{"compound": "amorphous SiO2 with 4.1 OH/nm²", "system": "band of the Si-O stretch of OH bonded to Si (mixed with the motion of the slab's own bonds; bend of OH bonded to Si; one mode per cell) at the reacting site after the step O-H* + Si2Cl6 → O-Si(SiCl3)Cl2* + HCl (SiCl3 = trichlorosilyl), 1.5 nm² cell", "method": "r2SCAN+rVV10", "remark": "one small patch, and a learned potential made the glass; the product may have lower forms; less sure, as it couples to atoms that were held", "relative weight of the specified vibration in the band [%]": 56}